Q: What does HISS give for N occupying the oxygen site in amorphous 2:1:2 In-Ga-Zn oxide (host O site with Ga/Zn/Zn/In neighbours originally at 1.94/1.98/1.99/2.22 Å, E<sub>F</sub> at CB minimum, w.r.t. ½N<sub>2</sub> and ½O<sub>2</sub>) (remark: a learned potential made the glass; not checked against measurements, and a related check on crystals missed; one site in one model; includes a lasting rearrangement of the glass)?
A: The formation energy of the defect in the +1 charge state is 6.09 eV.